compound & space group & functional & result \\
\hline
Pb3(AsO4)2 (trilead diarsenate) & P2_1/c, #14 & r²SCAN & first moment of the normalized lead partial phonon density of states 71 cm-1; first moment of the normalized arsenic partial phonon density of states 319 cm-1; first moment of the normalized oxygen partial phonon density of states 407 cm-1 \\
La2Te4SeS & Amm2, #38 & r2SCAN+rVV10 & first moment of the normalized lanthanum partial phonon density of states 104 cm-1; first moment of the normalized tellurium partial phonon density of states 98 cm-1; first moment of the normalized selenium partial phonon density of states 137 cm-1; first moment of the normalized sulfur partial phonon density of states 188 cm-1 \\
GaAs (gallium(III) arsenide) & P4_2/mnm, #136 & r2SCAN+rVV10 & first moment of the normalized gallium partial phonon density of states 174 cm-1; first moment of the normalized arsenic partial phonon density of states 183 cm-1 \\
K2ZnTe2 & Ibam, #72 & r2SCAN+rVV10 & first moment of the normalized potassium partial phonon density of states 105 cm-1; first moment of the normalized zinc partial phonon density of states 132 cm-1; first moment of the normalized tellurium partial phonon density of states 87 cm-1 \\
Yb2AlSi2 & P4/mbm, #127 & r²SCAN & first moment of the normalized ytterbium partial phonon density of states 99 cm-1; first moment of the normalized aluminum partial phonon density of states 206 cm-1; first moment of the normalized silicon partial phonon density of states 270 cm-1 \\
alpha-quartz-type FePO4 & P3121 & r2SCAN+U & first moment of the normalized iron partial phonon density of states 273 cm-1; first moment of the normalized phosphorus partial phonon density of states 631 cm-1; first moment of the normalized oxygen partial phonon density of states 503 cm-1 \\
Ba3Ho2Cu2PtO10 & C2/m, #12 & r²SCAN & first moment of the normalized barium partial phonon density of states 105 cm-1; first moment of the normalized holmium partial phonon density of states 141 cm-1; first moment of the normalized copper partial phonon density of states 212 cm-1; first moment of the normalized platinum partial phonon density of states 199 cm-1; first moment of the normalized oxygen partial phonon density of states 393 cm-1 \\
K2NiVS4 & Fddd & r2SCAN+rVV10 & first moment of the normalized potassium partial phonon density of states 101 cm-1; first moment of the normalized nickel partial phonon density of states 174 cm-1; first moment of the normalized vanadium partial phonon density of states 301 cm-1; first moment of the normalized sulfur partial phonon density of states 235 cm-1 \\
YHf2F11 & Ibam & r²SCAN & first moment of the normalized yttrium partial phonon density of states 200 cm-1; first moment of the normalized hafnium partial phonon density of states 183 cm-1; first moment of the normalized fluorine partial phonon density of states 303 cm-1 \\
SrCa4Se5 & C2/m, #12 & r2SCAN+rVV10 & first moment of the normalized strontium partial phonon density of states 128 cm-1; first moment of the normalized calcium partial phonon density of states 175 cm-1; first moment of the normalized selenium partial phonon density of states 129 cm-1 \\
In2TeS5 & P1, #1 & r2SCAN+rVV10 & first moment of the normalized indium partial phonon density of states 115 cm-1; first moment of the normalized tellurium partial phonon density of states 118 cm-1; first moment of the normalized sulfur partial phonon density of states 227 cm-1 \\
CrTeSe4 & C2/m, #12 & r2SCAN+rVV10 & first moment of the normalized chromium partial phonon density of states 220 cm-1; first moment of the normalized tellurium partial phonon density of states 125 cm-1; first moment of the normalized selenium partial phonon density of states 137 cm-1 \\
YAlO2S & P4mm, #99 & r²SCAN & first moment of the normalized yttrium partial phonon density of states 195 cm-1; first moment of the normalized aluminum partial phonon density of states 385 cm-1; first moment of the normalized oxygen partial phonon density of states 471 cm-1; first moment of the normalized sulfur partial phonon density of states 255 cm-1 \\
Mg4NF5 & C2/m & r²SCAN & first moment of the normalized magnesium partial phonon density of states 330 cm-1; first moment of the normalized nitrogen partial phonon density of states 569 cm-1; first moment of the normalized fluorine partial phonon density of states 281 cm-1 \\
Ba2(BO3)Br & P-3m1 & r²SCAN & first moment of the normalized barium partial phonon density of states 102 cm-1; first moment of the normalized boron partial phonon density of states 875 cm-1; first moment of the normalized oxygen partial phonon density of states 431 cm-1; first moment of the normalized bromine partial phonon density of states 87 cm-1 \\
Mg2FeTeO6 & P1, #1 & r2SCAN+U & first moment of the normalized magnesium partial phonon density of states 326 cm-1; first moment of the normalized iron partial phonon density of states 199 cm-1; first moment of the normalized tellurium partial phonon density of states 261 cm-1; first moment of the normalized oxygen partial phonon density of states 462 cm-1 \\
SrAl4 & I4/mmm, #139 & r²SCAN & first moment of the normalized strontium partial phonon density of states 104 cm-1; first moment of the normalized aluminum partial phonon density of states 231 cm-1 \\
HfTeSe & C2/m & r2SCAN+rVV10 & first moment of the normalized hafnium partial phonon density of states 103 cm-1; first moment of the normalized tellurium partial phonon density of states 113 cm-1; first moment of the normalized selenium partial phonon density of states 155 cm-1 \\
CsRbCa2Bi2 & P4mm, #99 & r2SCAN+rVV10 & first moment of the normalized cesium partial phonon density of states 50 cm-1; first moment of the normalized rubidium partial phonon density of states 53 cm-1; first moment of the normalized calcium partial phonon density of states 160 cm-1; first moment of the normalized bismuth partial phonon density of states 63 cm-1 \\
quadruple perovskite HoCu3Fe4O12 & - & r2SCAN+U & first moment of the normalized holmium partial phonon density of states 84 cm-1; first moment of the normalized copper partial phonon density of states 270 cm-1; first moment of the normalized iron partial phonon density of states 255 cm-1; first moment of the normalized oxygen partial phonon density of states 443 cm-1 \\
Cd4Be3Si3O12Te & P-43n & r²SCAN & first moment of the normalized cadmium partial phonon density of states 119 cm-1; first moment of the normalized beryllium partial phonon density of states 660 cm-1; first moment of the normalized silicon partial phonon density of states 591 cm-1; first moment of the normalized oxygen partial phonon density of states 507 cm-1; first moment of the normalized tellurium partial phonon density of states 116 cm-1 \\
Cu2GeO3 & Cc, #9 & r²SCAN & first moment of the normalized copper partial phonon density of states 128 cm-1; first moment of the normalized germanium partial phonon density of states 274 cm-1; first moment of the normalized oxygen partial phonon density of states 451 cm-1 \\
MnGe2Se4 & R-3m & r2SCAN+rVV10 & first moment of the normalized manganese partial phonon density of states 180 cm-1; first moment of the normalized germanium partial phonon density of states 135 cm-1; first moment of the normalized selenium partial phonon density of states 131 cm-1 \\
Zn4TeSe2S & I-42m, #121 & r²SCAN & first moment of the normalized zinc partial phonon density of states 144 cm-1; first moment of the normalized tellurium partial phonon density of states 123 cm-1; first moment of the normalized selenium partial phonon density of states 159 cm-1; first moment of the normalized sulfur partial phonon density of states 264 cm-1 \\